DFT results

According to DFT (PBE), an ultrathin sheet of ordered MoSe0.5S1.5 (+1.2% uniaxial strain along the shortest lattice vector) (remark: doubtful) has an electron affinity of 4.04 eV.
According to PET-OMat-S (machine-learned potential), RuCoAl2 (space group Fm-3m) has a volume of 12.6 Å³ per atom.
According to HSE06 hybrid DFT, cubic K3ErI6 (space group Fm-3m) has a net moment of 0.30 μB per atom.
At the CHGNet 0.3.0 (machine-learned potential) level, BaSnF6 (space group R-3) (remark: doubtful: it relaxed to a cell whose proportions differ from the given one's by over 8%) shows a volume of 20.0 Å³ per atom.
According to PET-MAD-S 1.6 (machine-learned potential), rock-salt VC (space group Fm-3m) (+1.6% biaxial strain in the (001) plane) has a lowest optical phonon at the zone centre (negative if imaginary) of 454.0 cm⁻¹.
At the RPBE level, Mg3ZnO4 (space group Pm-3m) shows a volume of 10.1 Å³ per atom.
At the DFT (PBE) level, orthorhombic Ag5InSn2 (space group Pmm2) (+0.8% isotropic strain within the (010) plane) shows a lattice constant a of 4.912 Å, a lattice constant b of 6.317 Å, a lattice constant c of 5.357 Å, a density of 8.907 g/cm³, a mean distance to the nearest neighbour of 3.006 Å and a shortest distance from In to its first shell of neighbours of 3.001 Å.
According to DFT (PBEsol), cubic InBaH3 (space group Pm-3m) (lattice fixed to that of LiBaH3) has a lowest optical phonon at the zone centre (negative if imaginary) of 91.38 cm⁻¹.
At the DFT (PBE) level, TiTaO4 (space group I-4m2) shows a density of 6.388 g/cm³, a mean distance to the nearest neighbour of 2.004 Å, a lattice constant a of 3.923 Å, a lattice constant c of 9.889 Å and a mean distance from the Ta site to its 6 nearest neighbours of 2.001 Å.
According to Stillinger-Weber (force field), orthorhombic Cd3HgSTe3 (space group Pmm2) has a volume of 31.4 Å³ per atom.
At the AM05 level, hexagonal niobium phosphide (space group P6_3/mmc) (initially wurtzite) shows an energy of formation of -0.58 eV per atom.
According to DFT (PBE), tetragonal Fe2Co2N (space group P4/mmm) (-0.8% isotropic strain within the (001) plane) has a strain normal to the (001) plane of 0.522 %.